We ran HSE06 on r2SCAN geometries on the (111) CTB in InAs [F-43m, #216] (rotational twin, in-plane biaxial tension, ε = +2%) (remark: not checked against measurements; the cell has little or no gap) and found that its planar fault energy is 16.1 mJ/m². We ran r²SCAN on the twinned slab bounded by two (111) twin boundaries three interplanar spacings apart in BN [F-43m, #216] (both interfaces combined) (remark: not checked against measurements) and found that its planar fault energy is 188 mJ/m² and its unrelaxed fault energy is 203 mJ/m².